Computed values

RaTe2 (I4/mcm) | DFT-HSE06 | calculated least direct gap 1.91 eV | calculated band gap with spin-orbit coupling 1.17 eV | calculated least direct gap with spin-orbit coupling 1.78 eV
Ag3 Bi1 Te3 (R-3, No. 148) | r²SCAN+rVV10 | electrons per atom (filled shells, Ag 4d) 9.9 | band centre from the valence band top (filled shells, Ag 4d) -4.11 eV | electrons per atom (filled shells, Bi 6s) 2.0 | band centre from the valence band top (filled shells, Bi 6s) -10.85 eV | electrons per atom (filled shells, Bi 6p) 2.6 | electrons per atom (filled shells, Te 5s) 1.9
α-Sn<sub>2</sub>P<sub>2</sub>O<sub>7</sub> | DFT-r2SCAN | mean Bader basin volume (Sn) 24.2 Å³ | mean Bader basin volume (P) 2.8 Å³ | mean Bader basin volume (O) 16.6 Å³
Au2 Ba1 Zn2 (P4/nmm, No. 129) | DFT-r2SCAN | unscreened plasma energy of free electrons 4.60 eV | least unscreened plasma energy over polarisations 3.68 eV | lowest plasmon 7.89 eV | plasmonic quality −ε1/ε2 at 633 nm 0.61 | sunlight absorbed by an opaque piece 33 % | daylight through a 10 nm film 27 %
F6 Ni1 Pu1 Tl1 (P-31c, No. 163) | r²SCAN+U | net moment 0.00 μB per atom
Co2 Pt9 Rh1 (P4/mmm, No. 123) | DFT-r2SCAN | net moment 0.00 μB per atom
Co2 Nb1 Zn1 (P4/mmm, No. 123) | DFT-r2SCAN | interband ε2 (0.5 eV) 46 | interband ε2 (0.75 eV) 41 | interband ε2 (1 eV) 32 | interband ε2 (1.25 eV) 31 | interband ε2 (1.5 eV) 28 | interband ε2 (2 eV) 23
I2 O1 Pb2 (C2/m, No. 12) | r²SCAN+rVV10 | energy of formation -0.95 eV per atom